r²SCAN+rVV10 run on RuGe (P6/mmm), on the lattice of FeGe finished: density of states within about 0.2 eV of the Fermi level = 0.645 states/eV per atom, spin polarisation near the Fermi level = -29.15 %, largest spin moment on one atom = 0.897 μB
PBEsol+SOC run on orthorhombic NiCu (No. 51), in the unit cell of PtCu finished: density of states within about 0.2 eV of the Fermi level = 1.578 states/eV per atom, largest spin moment on one atom = 0.333 μB, largest orbital moment on one atom, in size = 0.052 μB
DFT (PBEsol) run on orthorhombic Hf3Zr (No. 25) finished: density of states within about 0.2 eV of the Fermi level = 0.877 states/eV per atom, mean Fermi velocity = 3.185 10⁵ m/s, shear modulus (Hill average) = 51.39 GPa, Young's modulus (Hill average) = 133.4 GPa, Drude plasma energy (mean over directions) = 3.986 eV, resistivity times mean free path, ρλ (mean over directions) = 14.66 10⁻¹⁶ Ω m²
DFT (LDA) run on rhombohedral Nb3Se2 (No. 166) finished: density of states within about 0.2 eV of the Fermi level = 0.824 states/eV per atom
LDA+SOC run on rhombohedral LaPd2Ga (No. 166) finished: density of states within about 0.2 eV of the Fermi level = 0.572 states/eV per atom, mean Fermi velocity = 5.196 10⁵ m/s
DFT (LDA) run on Mo2GaC MAX phase (No. 194), +2% [1-100] uniaxial strain, lateral dimensions fixed finished: density of states within about 0.2 eV of the Fermi level = 0.597 states/eV per atom
HISS run on tetragonal ScTiCu4ZnAl (No. 123) finished: density of states within about 0.2 eV of the Fermi level = 0.248 states/eV per atom
mTASK run on Pd3Cd (Pm-3m) finished: density of states within about 0.2 eV of the Fermi level = 0.873 states/eV per atom